{"formula": "the reaction Si2H6* → SiH3SiH2* + H* on Si-terminated CoSi2(111) precovered with 6.3 CH2CHCH2 per nm²", "case": "1.12 nm² cell", "xc": "harmonic transition-state theory on rev-vdW-DF2", "remark": "this method missed its lab check on clean surfaces' barriers; the surface itself rearranges; the search may have missed a lower arrangement of the layer; the barrier may be too low, as DFT didn't follow the whole path; a lower path may have been missed", "base-10 logarithm of the forward reaction rate constant in s⁻¹ at 200 °C": -10.7, "base-10 logarithm of the forward reaction rate constant in s⁻¹ at 300 °C": -6.9, "base-10 logarithm of the forward reaction rate constant in s⁻¹ at 400 °C": -4.3, "log10 of the probability of reaction per impinging gas molecule at 300 °C, provided the layer does not block it": -18.8}